Task: estimate the WC result for K2AuLiS2 (C2/m).
Answer: electron effective mass m* 0.53 m₀

Q: What does HSE give for RbCaIrH6 (F-43m)?
A: The softest optical mode frequency at q = 0 (negative if unstable) is 93.10 cm^-1.

Task: estimate the vdW-DF-cx result for BaLaTe2 (R-3m).
Answer: c13 39.92 GPa, c33 63.42 GPa, c44 42.27 GPa, Poisson's ratio (Voigt–Reuss–Hill average) 0.290, polycrystalline longitudinal elastic wave velocity vl 3.625 km/s and transverse elastic wave velocity in the polycrystal 1.972 km/s

Q: What does r²SCAN give for AgPdSn (R-3m)?
A: The ρ0 × λ (∥ c) is 20.26 10⁻¹⁶ Ω m².

Q: What does AM05 give for TiV3C4 (Pmm2)?
A: The DOS near EF (about ±0.4 eV) is 0.614 states/eV per atom.

Task: estimate the DFT-LDA result for NiRh3Al8 (Pm-3m).
Answer: DOS near EF (about ±0.4 eV) 0.445 states/eV per atom

Task: estimate the HSE result for FeTaO4 (F222).
Answer: cell volume per atom 12.3 Å³ per atom

Task: estimate the revTPSS result for L12 NiAu3.
Answer: cell volume per atom 15.4 Å³ per atom